Task: estimate the BEEF-vdW result for Y<sub>4</sub>Cd<sub>4</sub>Al<sub>3</sub>Ga (space group Imm2) (remark: doubtful: it includes the strain energy of another functional's geometry).
Answer: YCdAl–YCdGa mixing energy (P63/mmc endmembers as reference) -0.336 meV per atom